DFT results

LiBS$_2$O$_8$ (Pc), (021)-oriented surface, outermost layer a half-occupied layer of O, subsurface O, O (out of 3 O) and 2 O, from the bulk band edges by r2SCAN => E$_{vac}$ − E$_{CBM}$ 2.23 eV
CdGa4Sb4Se (R3m), (01-120) surface, ending in Se over CdGa4Sb4, from the bulk band edges by HSE06 => E$_{vac}$ − E$_{CBM}$ 4.04 eV
Ag$_2$GeSeS$_2$ (Cmc2$_1$), (110)-oriented surface, outermost layer GeSeS, subsurface Ag, from the bulk band edges by HSE06 => E$_{vac}$ − E$_{CBM}$ 4.74 eV
AsSe$_2$ (C2/m), (110)-oriented surface, outermost layer As, subsurface AsSe, from the bulk band edges by HSE06 => E$_{vac}$ − E$_{CBM}$ 4.01 eV
Ba2SrO3 (P-3m1), (10-11) surface, ending in half a plane of Ba over O and Ba, from the bulk band edges by HSE06 => E$_{vac}$ − E$_{CBM}$ -0.18 eV
BaCu2S2 (I4/mmm), (001) surface, ending in half a plane of Ba over S, from the bulk band edges by HSE06 (remark: The ionisation energy lies outside the usual range, so it may be wrong) => E$_{vac}$ − E$_{CBM}$ 0.03 eV
ZnV3O8 (P1), (1-10) surface, ending in O over O and V, from the bulk band edges by r2SCAN => E$_{vac}$ − E$_{CBM}$ 5.79 eV
NiGaCr$_4$Se$_8$ (F$\bar{4}$3m), (111)-oriented surface, outermost layer a half-occupied layer of Cr, subsurface Ga, from the bulk band edges by r2SCAN => E$_{vac}$ − E$_{CBM}$ 4.62 eV
LuRu$_3$O$_9$ (P2$_1$/m), (100)-oriented surface, outermost layer 2 O (out of 3 O), subsurface 2 Ru, O, O (out of 3 O) and 2 O, from the bulk band edges by r2SCAN => E$_{vac}$ − E$_{CBM}$ 5.43 eV
Ba$_3$SrMo$_4$O$_{16}$ (P1), (001)-oriented surface, outermost layer Ba, subsurface O and O, from the bulk band edges by r2SCAN => E$_{vac}$ − E$_{CBM}$ 1.34 eV
Sr$_7$Mn$_4$O$_{12}$ (P2$_1$/c), (010)-oriented surface, outermost layer O, subsurface O, SrMn and O, from the bulk band edges by r²SCAN+U => E$_{vac}$ − E$_{CBM}$ 1.77 eV
CaLa$_2$Se$_4$ (I$\bar{4}$2d), (100)-oriented surface, outermost layer a half-occupied layer of Se, subsurface La, 2 Se and 2 La, from the bulk band edges by HSE06 => E$_{vac}$ − E$_{CBM}$ 2.68 eV
AgInTeS (Cc), (110)-oriented surface, outermost layer Ag, subsurface Te, from the bulk band edges by HSE06 => E$_{vac}$ − E$_{CBM}$ 4.61 eV
double perovskite Sr$_2$CaTeO$_6$, (10$\bar{1}$)-oriented surface, outermost layer O, subsurface O and O, from the bulk band edges by HSE06 => E$_{vac}$ − E$_{CBM}$ 1.94 eV
SrV(PO4)2 (C2/m), (001) surface, ending in half a plane of Sr over O, from the bulk band edges by r²SCAN+U => E$_{vac}$ − E$_{CBM}$ 2.72 eV
Ba$_2$SrWO$_6$ (R$\bar{3}$), (0001)-oriented surface, outermost layer a half-occupied layer of Sr, subsurface Ba, from the bulk band edges by HSE06 => E$_{vac}$ − E$_{CBM}$ -0.38 eV